[r2SCAN meta-GGA] an extra He atom in amorphous TaN, in one cell, at the most stable site, with nearby atoms N 2.38, N 2.52, N 2.53, N 2.58, Ta 2.64, N 2.67, N 2.70, Ta 2.77, Ta 2.87, Ta 3.02, Ta 3.12, Ta 3.12, Ta 3.18, Ta 3.35, Ta 3.36 Å away (remark: a learned potential made the glass): lowest of the three He vibrational frequencies with host atoms fixed = 270 1/cm, partial-Hessian vibrational frequency (only the He atom displaced, middle of three modes) = 373 1/cm, ν_max of the three He modes (host fixed) = 458 1/cm
[r2SCAN meta-GGA] one helium atom introduced into the amorphous W2N structure, in one cell, at the highest saddle of the easiest endless path, with nearby atoms W 1.85, W 2.04, N 2.27 Å away (remark: a learned potential made the glass; no mode is imaginary here, as the unstable one also moves the host): lowest of the three He vibrational frequencies with host atoms fixed = 291 1/cm, partial-Hessian vibrational frequency (only the He atom displaced, middle of three modes) = 397 1/cm, ν_max of the three He modes (host fixed) = 821 1/cm